| Compound | Case | Functional | Ionization potential [eV] |
|---|---|---|---|
| SnO (tin(II) oxide) | 2D form, +1% biaxial strain in its plane | DFT (LDA) | 5.67 |